Calculated properties

C12H8O14Sr2 (space group P-1), electrons / r2SCAN + spin-orbit coupling (remark: The electrons are so heavy that they may hop rather than move in bands, which the calculation assumes) / Seebeck coefficient at 900 K (doping 1e+18 per cm³): -734 μV/K / Seebeck coefficient at 900 K (doping 1e+19 per cm³): -536 μV/K / Seebeck coefficient at 900 K (doping 1e+20 per cm³): -336 μV/K / Seebeck coefficient at 900 K (doping 1e+21 per cm³): -122 μV/K
PbIn2S4 (space group Pnma), at 300 K / DFT-r2SCAN / lattice thermal conductivity: 0.79 W/(m K) / isotopically pure lattice thermal conductivity: 0.80 W/(m K) / lattice thermal conductivity in 100 nm grains: 0.73 W/(m K) / lattice thermal diffusivity: 0.46 mm²/s / isochoric heat capacity: 1.72 MJ/(m³ K) / heat capacity weighted anharmonic linewidth percent of frequency: 5.8
Ca1 O7 Ti2 Zn2 (space group Imm2, No. 44) / DFT-r2SCAN (remark: signs depend on the cell's orientation) / second-harmonic coefficient (d31): -10.3 pm/V / second-harmonic coefficient (d32): -9.31 pm/V / second-harmonic coefficient (d33): 3.51 pm/V
iron(III) selenide (space group C2/m, No. 12) / DFT-r2SCAN / rms displacement along one axis at 0 K (Fe): 0.052 Å / rms displacement along one axis at 0 K (Se): 0.044 Å